Computed values

Task: estimate the PBEsol result for La2Pd2GeAs (P-6m2) (at 2 GPa).
Answer: volume 22 Å³/atom